Simulation summary

Crystal  Space group  System  Theory  Calculated band-gap energy [eV]  experimental value
CaIn2PbI3Br3  P1  -  r²SCAN  3.04  -
Mg2SeTe  R-3m  -  GLLB-SC  1.90  -
Cd2Zn2Se3Te  C2  -  BEEF-vdW  0.65  -
AgAl7  C2/m  lattice fixed to that of CuAl7  HISS+SOC  0.00  -
Li4AgCl5  R3m  +1% [1-100] uniaxial strain  GGA-PBEsol  2.65  -
LaZnSi  P4/nmm  lattice fixed to that of LaZnAl  HSE  0.00  -
Ru2Si  Fm-3m  under 4 GPa  r²SCAN  0.00  -
Na3LiBr4  Pm-3m  -  DFT-LDA  4.22  -
Nb3Ta  Fm-3m  -  HSE  0.00  -
Y6SnGeC2  Fm-3m  -  r2SCAN+SOC  0.00  -
FrRbK2OCl2  I4mm  -  HSE  2.18  -
ZrNbMo  I4mm  -  PBEsol+DMFT  0.00  -
α-Ta  -  +2.4% [111] uniaxial strain  GGA-PBEsol  0.00  unstrained Ta (Im-3m): band gap = 0 eV (a metal, no gap)
SrSnSb2O8  C2/m  -  DSH  5.03  -
Mo  -  under biaxial strain of +1.6% in the (111) plane, other dimensions fixed  r²SCAN  0.00  unstrained Mo (Im-3m): band gap = 0 eV (a metal, no gap)
MgF2  Pa-3  -  DD-RSH-CAM  13.89  MgF2 (P42/mnm): optical gap = 11.8 eV (single crystal, approximate one-photon absorption edge)